Computed values

When H2O2 adsorbed on bare Co(0001) (coverage 1.19 per nm², intact) is calculated with r²SCAN+rVV10 (remark: at best metastable, as a reacted form is lower in r2SCAN+rVV10), the deformation energy of the surface is 0.07 eV, the deformation energy of the adsorbate is 0.02 eV, the interaction energy of the deformed adsorbate and surface is -0.76 eV, the nonlocal dispersion term of the adsorption energy is -0.19 eV, the zero-point energy change on adsorption is 0.02 eV and the highest harmonic wavenumber of the adsorbate is 3654 cm-1. When trifluoroacetylacetone (enol) adsorbed on bare Rh(111) (associative (non-dissociative) adsorption at 1.01 nm⁻²) is calculated with rev-vdW-DF2 (remark: the same calculation in r2SCAN+rVV10 missed its lab check), the adsorption energy (negative if bound) is -1.75 eV. We ran LAK on C14 CaMg2 (after r2SCAN structural relaxation) and found that its product ρλ of resistivity and mean free path (constant mean free path, along a) is 18.1 ×10⁻¹⁶ Ω m², its product ρλ of resistivity and mean free path (constant mean free path, along c) is 16.7 ×10⁻¹⁶ Ω m² and its product ρλ of resistivity and mean free path (constant mean free path, from the conductivity's mean over directions) is 17.6 ×10⁻¹⁶ Ω m². When HfI4 adsorbed on a full inhibitor layer of bis(dimethylamino)dimethylsilane (bound by SiMe2(NMe2)2 + H* → SiC4H12N* + C2H7N; 1.7 per nm²) on a-HfO2 slab with 6.7 surface OH per nm² (lateral cell area: 1.19 nm²) is calculated with r²SCAN+rVV10 (remark: one patch of a glass that a learned potential made), the shortest distance from the molecule's I to the surface's O is 3.34 Å, the height of the precursor's Hf above the undisturbed layer's top heavy atom is 0.5 Å and the net Bader charge of the adsorbed molecule is 0.05 e. When a free-standing (011) film of 8 cation layers cut from polar orthorhombic (Pca21) ZrO2 (polar axis c, with 2 × (F⁻ added on the positive face and O replaced by F on the negative face) per 38 Å² cell) is calculated with r²SCAN+rVV10 (remark: not checked against measurements; it may have no barrier to the lower form; only metastable; the k-mesh can miss a band edge), the ionisation energy (polarization's positive face) is 6.29 eV, the ionisation energy (polarization's negative face) is 5.98 eV, the electron affinity (polarization's positive face) is 2.40 eV, the electron affinity (polarization's negative face) is 2.09 eV and the computed band gap (counting any surface states) is 3.9 eV. We ran r²SCAN ΔSCF on a P_In center in InP (charge 0, atom: P with 3 In at 2.52 Å, 2.3 Å from the defect) (remark: such values missed their lab check, which had only other elements; one k-point can split like atoms by about 0.3 eV) and found that its core-level P 2p binding-energy shift (relative to the perfect crystal) is -0.60 eV, its initial-state part of the P 2p shift (relative to the perfect crystal) is -0.60 eV and its final-state (screening) part of the P 2p shift (relative to the perfect crystal) is 0.00 eV. When a stepped Ru(10-15) slab with one Br-for-Ru substitution in its topmost atomic plane (bromine relaxes away from the ideal site) is calculated with rev-vdW-DF2 (remark: this method missed its lab check on pure metals), the substitution energy (Br taken from gaseous HBr minus ½ H2, Ru returned to solid Ru) is -1.61 eV and the segregation energy (from the like site 3.9 Å deep, negative if this site is favored) is -5.68 eV. We ran HSE06 on r²SCAN geometries on an O atom (bonded to 2 Ga and 1 Zn; 3.86 Å from the defect) at an O vacancy holding two H (charge +2; as one H on metal and a hydroxyl; the missing O was bonded to 2 In and 2 Zn; nearest metals Zn at 1.9 Å, Zn at 2.0 Å, In at 2.3 Å, In at 2.7 Å and Ga at 3.5 Å) in underdense amorphous InGaZnO4 of density 5.24 g/cm³ (remark: such values missed their lab check; a learned potential made the glass) and found that its quadrupole coupling C_Q of ¹⁷O is 5.88 MHz.